Computed values

PBE-D3(BJ) gives SiO₂ (CFI framework, T = 370 K, p = 4 bar) a framework energy relative to the quartz phase of 9.08 kJ/mol per T.
PBE-D3(BJ) predicts that GaPO₄ with ATO topology at 250 K and 2.5 bar has a framework energy relative to the quartz phase of 9.4 kJ/mol per T.